DFT results

According to optPBE-vdW, C14 Be2V [P63/mmc] has a V/N of 9.8 A^3/atom.
According to r2SCAN+D4, RbKAuSb [P2$_{1}$/m] (remark: doubtful) has a reciprocal of the direction-averaged inverse hole effective mass of 1.635 m₀.
According to HSE06+D3(BJ), HfZr$_{2}$S$_{6}$ [C2/m] has a bulk modulus B$_{0}$ of 46 GPa.
According to optB88-vdW, HfTaNi$_{4}$Si$_{4}$ [Cmmm] has a calculated E$_{gap}$ of 0.00 eV.